Computed values

Li4GdUO6 (C2) was studied in r2SCAN+U, where its theoretical minimum direct band gap equals 2.77 eV and its theoretical Eg^SOC equals 2.51 eV.
Within GW (G0W0@r2SCAN), SeS2 (P1) is found to have a theoretical minimum direct band gap of 3.46 eV, a Z(VBM) of 0.75, a Z(CBM) of 0.78, a theoretical Eg^SOC of 2.89 eV and a theoretical lowest direct bandgap including spin-orbit interaction of 3.46 eV.
Within HSE06, Cd2PtO4 (Pbam) is found to have a theoretical minimum direct band gap of 2.15 eV, a theoretical Eg^SOC of 2.04 eV and a theoretical lowest direct bandgap including spin-orbit interaction of 2.15 eV.
Within HSE06, Rb2Pu3VO12 (P1) is found to have a theoretical minimum direct band gap of 2.67 eV.
Within HSE06, Am(NO3)(SO4)·3H2O (P21/m) is found to have a theoretical minimum direct band gap of 3.51 eV.
Within HSE06, Cu4(PO4)3 (P-1) is found to have a theoretical minimum direct band gap of 1.52 eV.
SrBiSe2F (P4/nmm) was studied in HSE06, where its theoretical minimum direct band gap equals 1.00 eV, its theoretical Eg^SOC equals 0.47 eV and its theoretical lowest direct bandgap including spin-orbit interaction equals 0.47 eV.
Li3Ho3ZrS8 (R-3m) was studied in HSE06 (remark: 4f levels left out), where its theoretical minimum direct band gap equals 2.49 eV.
Within HSE06, UFeH6 (C2/m) is found to have a theoretical minimum direct band gap of 2.39 eV.
Within HSE06, CaZrO3 (P4mm) is found to have a theoretical minimum direct band gap of 5.57 eV and a theoretical Eg^SOC of 5.06 eV.
MnSiO3 (C2/c) was studied in GW (G0W0@r2SCAN), where its theoretical minimum direct band gap equals 5.05 eV, its theoretical Eg^SOC equals 4.93 eV, its Z(VBM) equals 0.77 and its Z(CBM) equals 0.84.
Within HSE06, Tl2Ag2ThS4 (C2/m) is found to have a theoretical minimum direct band gap of 2.12 eV, a theoretical Eg^SOC of 1.94 eV and a theoretical lowest direct bandgap including spin-orbit interaction of 2.04 eV.
6H-perovskite Ba3MgSb2O9 was studied in HSE06, where its theoretical minimum direct band gap equals 4.82 eV, its theoretical Eg^SOC equals 4.82 eV and its theoretical lowest direct bandgap including spin-orbit interaction equals 4.82 eV.
Within HSE06, KAuBr2 (R-3m) is found to have a theoretical minimum direct band gap of 4.81 eV, a theoretical Eg^SOC of 4.13 eV and a theoretical lowest direct bandgap including spin-orbit interaction of 4.49 eV.
Li2CuRhO4 (P2/m) was studied in HSE06, where its theoretical minimum direct band gap equals 0.73 eV.
Within HSE06, NaBaScSi2O7 (P21/m) is found to have a theoretical minimum direct band gap of 6.39 eV and a theoretical Eg^SOC of 6.39 eV.
Within r2SCAN+rVV10, Cs3Pb2I3Br4 (Immm) is found to have a theoretical minimum direct band gap of 2.13 eV and a theoretical Eg^SOC of 1.22 eV.
Within HSE06, GdBiO4 (P21/c) is found to have a theoretical minimum direct band gap of 2.25 eV and a theoretical Eg^SOC of 2.21 eV.
BaMn(SO4)2 (R-3) was studied in HSE06, where its theoretical minimum direct band gap equals 6.68 eV.
Within HSE06, ThZrF8 (P21/c) is found to have a theoretical minimum direct band gap of 8.30 eV, a theoretical Eg^SOC of 8.24 eV and a theoretical lowest direct bandgap including spin-orbit interaction of 8.26 eV.
Er(ClO4)3·H2O (P-1) was studied in r2SCAN (remark: 4f levels left out), where its theoretical minimum direct band gap equals 6.39 eV.
RbNaGeO3 (Pna21) was studied in HSE06, where its theoretical minimum direct band gap equals 5.02 eV and its theoretical Eg^SOC equals 5.02 eV.
Within HSE06, Ac(OH)Br2 (P21/m) is found to have a theoretical minimum direct band gap of 5.68 eV, a theoretical Eg^SOC of 5.12 eV and a theoretical lowest direct bandgap including spin-orbit interaction of 5.59 eV.
SmCrTeO6 (P-31c) was studied in HSE06 (remark: 4f levels left out), where its theoretical minimum direct band gap equals 4.63 eV and its theoretical Eg^SOC equals 4.48 eV.